DFT results

InGaZnO4 with an amorphous structure, Zn atom (neighbours O at 2.08, 2.13, 2.15 and 2.15 Å; H at 1.58 Å; nearest metal Zn at 2.73 Å; 1.58 Å from the defect) at an O vacancy holding one H (charge -1; as H on metal; the missing O was bonded to 1 In and 3 Zn; nearest metals In at 1.4 Å, Zn at 2.2 Å, Zn at 2.4 Å, Zn at 3.0 Å and In at 3.2 Å) by r2SCAN meta-GGA (remark: such values missed their lab check; a learned potential made the glass; metals trap two of the electrons, and in HSE06 such forms are almost never as stable as charge +1; includes a lasting rearrangement of the glass) -> C_Q (e²qQ/h) of ⁶⁷Zn -23.4 MHz, quadrupolar asymmetry parameter ηQ 0.82